DFT results

[r2SCAN] AlInGa6Sb6As2 (Imm2): calculated density = 5.300 g/cm3, average nearest-neighbor distance ⟨d_NN⟩ = 2.594 angstrom, lattice constant a = 8.605 angstrom, unit-cell parameter b = 8.609 angstrom, c = 12.18 angstrom, mean In–neighbor distance (4 nearest neighbors) = 2.731 angstrom
[PBE] KMgZn3AsO3 (Amm2): calculated density = 4.069 g/cm3, average nearest-neighbor distance ⟨d_NN⟩ = 2.115 angstrom, lattice constant a = 4.252 angstrom, unit-cell parameter b = 6.426 angstrom, c = 11.42 angstrom, mean Zn–neighbor distance (2 nearest neighbors) = 1.974 angstrom
[PBEsol] InSiGeNbO8 (I-4m2): calculated density = 5.493 g/cm3, average nearest-neighbor distance ⟨d_NN⟩ = 1.760 angstrom, lattice constant a = 6.558 angstrom, c = 6.135 angstrom, mean Si–neighbor distance (4 nearest neighbors) = 1.644 angstrom
[PBEsol] BaSrSbVO6 (Pm): calculated density = 4.985 g/cm3, average nearest-neighbor distance ⟨d_NN⟩ = 1.988 angstrom, lattice constant a = 3.917 angstrom, unit-cell parameter b = 6.191 angstrom, c = 7.045 angstrom, conventional unit cell angle β = 105.7 °